DFT results

When a (11-20)-oriented hexagonal LaPt2Ga surface (No. 194) (10.9 Å film) is calculated with PET-OMAD-S (machine-learned potential), the surface energy is 1.0 J m-2.
We ran DFT (LDA) on neutral Bi on the Y site in cubic Y4Bi3 (No. 220) (28-atom cell, Y-rich) (remark: doubtful: it includes the strain energy of another functional's geometry) and found that its E_form is 3.5 eV.